| crystal | system | theory | remark | result |
|---|---|---|---|---|
| Si(111), with one H on each top Si atom, after adsorbing 10.4 H per nm² | 1.15 nm² cell | r²SCAN+rVV10 | a rebuilt layer, which a real surface needn't reach; this method missed its lab check on level shifts | highest occupied level of the slab (relative to vacuum) -4.95 eV; lowest unoccupied level of the slab (relative to vacuum) -3.48 eV |
| Ge(100)-(2×1):H with one H per dimer atom | etch step (*Ge)2GeF2 + F2(g) → (*Ge)GeF3 + *GeF (F2 breaking the Ge-Ge back bond; once the site has reacted with 1 HF), 1.28 nm² cell | r²SCAN+rVV10 | its k-points omit Γ, so the gap may be too wide | highest occupied level of the slab (before the step, relative to vacuum) -5.26 eV; lowest unoccupied level of the slab (before the step, relative to vacuum) -3.79 eV; highest occupied level of the slab (after the step, with any gaseous product gone, relative to vacuum) -5.58 eV; lowest unoccupied level of the slab (after the step, with any gaseous product gone, relative to vacuum) -4.06 eV |